Calculated properties

At the RPBE level, Ag$_{5}$F$_{6}$Li (P$\bar{3}$m1, #164) (remark: doubtful: the gap is so narrow that the bands may be crossed or inverted) shows a calculated smallest direct gap of 0.498 eV.
According to DFT-PBE, Cs$_{2}$CuI$_{6}$In (Fm$\bar{3}$m, #225) (under an applied pressure of 2 GPa) has a lattice parameter a of 11.47 Å, a mass per unit volume of 5.311 g/cm³, an average nearest-neighbor distance ⟨d$_{NN}$⟩ of 3.050 Å, a minimum distance from Cu to its nearest neighbors of 2.777 Å, a maximum distance from Cu to its first-shell neighbors of 2.777 Å and a relative volume variation of -7.844 %.
According to PBE+D3(BJ), NbMoSe3S (P3m1) (+1.5% biaxial strain in the (0001) plane) has an ε$_{zz}$ (z normal to the (0001) plane) of -0.623 %.
At the PET-MAD-S 1.6 (machine-learned potential) level, rhombohedral AlBiO$_{3}$ shows an atomic volume of 11.1 Å3/atom.
At the DFT-PBEsol level, CoNi$_{2}$Pd$_{3}$ (C2/m, #12) (uniaxial strain ∥ [001]: -4.5%) shows a magnetic moment per atom of 0.71 μ_B/atom.
According to DFT-PBEsol, AlAs$_{2}$Ga$_{2}$P (I$\bar{4}$m2, #119) (remark: doubtful) has a relative permittivity ε$_{r}$ (electronic contribution, averaged over directions) of 11.37 and a n$_{∞}$ (orientational average) of 3.372.
According to DFT-r2SCAN, a sheet of HfSeTe (+1.2% equibiaxial in-plane strain) has an electron affinity (EA) of 4.92 eV.
At the DFT-r2SCAN level, F$_{7}$InNa$_{2}$Ni (Imma, #74) shows a calculated band gap on the k-point mesh, which may exceed the true gap (0 if below 0.1 eV) of 2.81 eV.